Computed values

| crystal | symmetry | case | theory | remark | result |
|---|---|---|---|---|---|
| Si dangling bond plus S, back-bonded to two Si and one O, near the interface of a HfO$_2$/SiO$_2$ stack on Si(001) | - | 0.5 Å from the bottom SiO$_2$/Si(001) interface (interface 4), on the Si side | HSE06 | one site in one model; the passivant also bonds to other atoms; its rebonding leaves an atom further out short of a bond; this method missed its lab check | a$_{iso}$ (29Si, atom with the most spin, q = 0) -296.5 MHz |
| diamond cubic silicon | Fd$\bar{3}$m, No. 227 | platinum–lithium complex (Pt$_\text{Si}$–Li$_\text{i}$), charge 0, Cs but nearly C3v symmetry, local vibrational mode: the only one | r2SCAN | the ground state's spin is unsure; may depend on the cell's size and k-points | harmonic frequency 526 cm-1 |